Simulation summary

Calculations on W on Ga's site in zinc-blende GaAs [F-43m] (charge 0, spin 1/2, about D2d symmetry, nucleus: As with 4 Ga at 2.45 to 2.46 Å, 6.17 Å from the atom with the most spin, mean of 4 alike) with HSE06 hybrid DFT (remark: the ground state is unsure) yield an arsenic-75 quadrupolar coupling constant CQ of 5.65 MHz, an EFG asymmetry (Vxx − Vyy)/Vzz of 0.09, a site spin magnetisation (Voronoi-cell integration) of 0.004 electrons and a l = 1 component of the spin population in the atom's PAW sphere of 0.002 electrons.